First-principles data

Within G0W0@r2SCAN, before the exciton, KLaO2 (space group R-3m, #166) is found to have a calculated G0W0 band gap without excitonic effects of 5.85 eV.
TiP2O7 (titanium(IV) pyrophosphate) (space group Pa-3, #205) was studied in G0W0@r2SCAN, before the exciton, where its calculated G0W0 band gap without excitonic effects equals 5.48 eV.